Simulation summary

[Meep, on r²SCAN] tetragonal Ga5 Mo2 [P4/mbm]: wire-grid polarisation extinction ratio for 365 nm light = 37.0 dB, 365 nm transmittance as a wire-grid polarizer = 64 %
[Meep, on r²SCAN with the gap of HSE06] orthorhombic O4 Sb1 Ta1 [Pnna]: wire-grid polarisation extinction ratio for 365 nm light = 0.3 dB, 365 nm transmittance as a wire-grid polarizer = 96 %
[Meep, on r²SCAN] hexagonal Nb3 S6 Zn1 [P6322]: wire-grid polarisation extinction ratio for 365 nm light = 23.5 dB, 365 nm transmittance as a wire-grid polarizer = 67 %
[Meep, on r²SCAN+U with the gap of HSE06] cubic Ca1 Mg3 O12 Ti4 [Im-3]: wire-grid polarisation extinction ratio for 365 nm light = 0.3 dB, 365 nm transmittance as a wire-grid polarizer = 96 %
[Meep, on r²SCAN with the gap of HSE06] kagome-staircase Ni3V2O8: wire-grid polarisation extinction ratio for 365 nm light = 0.4 dB, 365 nm transmittance as a wire-grid polarizer = 96 %
[Meep, on r²SCAN] tetragonal Cu1 Sb3 Zr2 [P-4m2]: wire-grid polarisation extinction ratio for 365 nm light = 40.5 dB, 365 nm transmittance as a wire-grid polarizer = 63 %
[Meep, on r²SCAN] hexagonal B4 Sc1 Y1 [P6/mmm]: wire-grid polarisation extinction ratio for 365 nm light = 22.6 dB, 365 nm transmittance as a wire-grid polarizer = 66 %
[Meep, on r²SCAN+rVV10 with the gap of HSE06] α-CoI2 [P-3m1]: wire-grid polarisation extinction ratio for 365 nm light = 5.2 dB, 365 nm transmittance as a wire-grid polarizer = 86 %